{"compound": "rhombohedral CaZnSn2O6", "space_group": "R3, No. 146", "method": "DFT (r2SCAN)", "enthalpy of formation [eV per atom]": -2.09}
{"compound": "monoclinic CuGaS2", "space_group": "Cm, No. 8", "method": "hybrid DFT (HSE06)", "enthalpy of formation [eV per atom]": -0.70}
{"compound": "tetragonal Hg2TiTe4", "space_group": "I-4, No. 82", "method": "r2SCAN+rVV10", "enthalpy of formation [eV per atom]": -0.30}
{"compound": "orthorhombic Ni2MnO4", "space_group": "Cmmm, No. 65", "method": "DFT (r2SCAN)", "enthalpy of formation [eV per atom]": -1.54}
{"compound": "tetragonal SrZrO3", "space_group": "P4mm, No. 99", "method": "DFT (r2SCAN)", "enthalpy of formation [eV per atom]": -3.55, "experiment": "SrZrO3 (Pnma): formation enthalpy -1767.3 kJ/mol (298 K)"}
{"compound": "hexagonal LiCa3Ag2Pb3", "space_group": "P-6m2, No. 187", "method": "DFT (r2SCAN)", "enthalpy of formation [eV per atom]": -0.51}
{"compound": "cubic TiTc2Ga", "space_group": "Fm-3m, No. 225", "method": "DFT (LDA)", "enthalpy of formation [eV per atom]": -0.28}
{"compound": "orthorhombic AgNbO3", "space_group": "Pnma, No. 62", "method": "DFT (r2SCAN)", "enthalpy of formation [eV per atom]": -2.08}
{"compound": "trigonal Ni2HfTe2", "space_group": "P-3m1, No. 164", "method": "DFT-PBE", "enthalpy of formation [eV per atom]": -0.47}
{"compound": "hexagonal WMo2Se6", "space_group": "P-6m2, No. 187", "method": "r2SCAN+D4", "enthalpy of formation [eV per atom]": -0.69}
{"compound": "monoclinic Ca2Pt2Ga", "space_group": "C2/c, No. 15", "method": "DFT (r2SCAN)", "enthalpy of formation [eV per atom]": -1.05}
{"compound": "Ta2N3", "space_group": "C2/m", "method": "DFT (r2SCAN)", "enthalpy of formation [eV per atom]": -1.13}